Simulation summary

HgZn4S5 [R3m] / r2SCAN meta-GGA / hole effective mass mh* harmonically averaged over directions: 0.538 m₀